Computed values

When the elementary step *CO → *C + *O on Mo(321) in the presence of 9.0 preadsorbed CO per nm² (1.11 nm² cell) is calculated with rev-vdW-DF2 (remark: this method missed its lab check on clean surfaces' barriers; the layer has a lower arrangement that the search missed; the surface itself rearranges; counts from the reactant's rearranged layer; the search may have missed a lower arrangement of the layer; no saddle was found on the path), the highest energy along the proposed pathway minus the clean-surface value, both relative to the gas phase is 0.41 eV.